DFT results

formula & symmetry & system & functional & remark & result \\
\hline
gallium zinc oxide (amorphous, 2 Ga per 1 Zn) & - & Ga atom (neighbours O at 1.82, 1.84, 1.84 and 1.86 Å; nearest metal Zn at 3.19 Å; 4.67 Å from the defect) at an O vacancy (charge +1; the missing O was bonded to 2 Ga and 1 Zn; nearest metals Ga at 1.9 Å, Zn at 2.0 Å, Ga at 2.2 Å, Ga at 3.2 Å and Ga at 3.5 Å) & r2SCAN & a learned potential made the glass; this form is never the stable one in HSE06 & s contribution to the local spin moment in the PAW sphere 0.002 electrons; p-orbital spin population in the atom's PAW sphere 0.002 electrons; atomic d spin population ρd within the PAW radius 0.001 electrons \\
fully CH3-passivated Si(111) (one group on each first-layer atom) & - & band of the Si-C stretch of CH3 bonded to Si (mixed with the motion of the slab's own bonds; 9 modes per cell), simulation cell of 1.2 nm² & PBEsol & not checked against measurements & out-of-plane IR intensity per cell 21 km/mol \\
tantalum (Ta) & Im-3m & randomly distributed H interstitials, concentration of 3.0 per 100 host sites & PBEsol & - & density 17.1 g/cm^3; ΔV/V0 vs. the defect-free crystal with equal site count (uncertainty ≥ 0.5 percentage points) 0.5 % \\
one Ni atom on suspended single-layer h-BN with a double vacancy & - & - & r2SCAN+rVV10 & not checked against measurements; leaving the opening costs more & through-sheet diffusion barrier from where the atom lands 0.30 eV \\